DFT-r2SCAN run on amorphous In-Ga-Zn oxide (In:Ga:Zn = 1:1:2), Zn atom (bonded to 4 O; 3.89 Å from the defect) at an O vacancy (charge 0; the missing O was bonded to 2 Ga and 1 Zn; nearest metals Ga at 1.5 Å, Ga at 1.7 Å, Zn at 2.0 Å, Zn at 3.5 Å and Ga at 3.6 Å) (remark: not checked against measurements; a learned potential made the glass; with the core hole its sign may differ) finished: initial-state ΔBE(Zn 1s) vs. the Zn mean in the defect-free film = -0.46 eV, Zn 1s binding energy shift in the initial-state approximation, relative to the same atom without the defect = 0.10 eV
DD-PBE0 on HSE06 geometries run on monoclinic HfO2 (P21/c, no. 14), Zr replacing Hf adjacent to Ti replacing Hf (ZrHf–TiHf), charge -2, spin 1, about C1 symmetry, nucleus: Hf with 7 O at 2.05 to 2.27 Å, 3.39 Å from the atom with the most spin (remark: hardly checked against measurements for such a metal; the isotropic part lacks core polarization) finished: A_iso(¹⁷⁷Hf) = 2.74 MHz, ¹⁷⁷Hf dipolar HFC A_dip (A∥ = A_iso + 2A_dip) = -0.08 MHz